| Compound | Space group | measured | Method | Result |
|---|---|---|---|---|
| Nb₅Si₃ | P6₃/mcm | Nb5Si3 (I4/mcm): formation enthalpy -485.3 kJ/mol (298 K) | r2SCAN meta-GGA | enthalpy of formation -0.6 eV atom⁻¹ |
| CSnZr₂ MAX phase | - | - | r²SCAN+rVV10 | bulk modulus B 141 GPa |